formula & space group & system & functional & ordering energy ΔE$_{ord}$ from a machine-learned interatomic potential, in cells optimised with that potential and not with DFT [meV per atom] \\
\hline
SrPdSi$_{3}$ & I4mm, No. 107 & pair: Pd Si & a learned potential, in random cells that it relaxed and DFT didn't & 116 \\
TcRh$_{3}$ & R$\bar{3}$m, No. 166 & - & a learned potential, in random cells that it relaxed and DFT didn't & 2 \\